hydrogenated a-C containing 36 atom % H (C96H54 supercell), one CO2 molecule / transition-state theory on PBE0-D3(BJ) on r2SCAN+rVV10 geometries (remark: not checked against measurements; the glass is a bond-switching model; may hold only below about 10^4 Pa; for the intact gas, which may also react with the glass; uncertain by an order of magnitude or more; a real film may be far more permeable) / log10 of the permeability in mol/(m s Pa) (dilute gas, 25 °C, median over 5 cells) -49.1